crystal, system, theory, remark, adsorbate-induced VL shift vs. the surface before adsorption [eV]
amorphous HfO2 bearing 6.7 OH groups per square nanometer, "reacted Si2Cl6 (split into Cl5Si2 (on O) and Cl (with no bond to the surface)), coverage 0.84 per nm²", r²SCAN on r²SCAN+rVV10 geometries, "one small patch, and a learned potential made the glass; other products may be lower", 0.96
amorphous Al2O3 bearing 7.2 OH groups per square nanometer, "reacted SiMeCl3 (split into CH3Cl2Si (on O) and Cl (with no bond to the surface)), coverage 0.90 per nm²", r²SCAN on r²SCAN+rVV10 geometries, "one small patch, and a learned potential made the glass; the surface is metastable, as it has a lower form; other products may be lower", 0.34
(101)-oriented α-cristobalite SiO2 with a single-silanol surface concentration of 4.9 × 10¹⁴ cm⁻², "adsorbed product of the step O-BCl2* + NH3 → O-BCl(NH2)* + HCl (earlier: BCl3 binds at O-H and loses Cl as HCl), coverage 0.61 per nm²", r²SCAN on r²SCAN+rVV10 geometries, the product may have lower forms, -0.27
bare Si(100) in the p(2×2) buckled-dimer reconstruction, "intact adsorbed C2H2, coverage 0.85 per nm²", r²SCAN on r²SCAN+rVV10 geometries, -, -0.37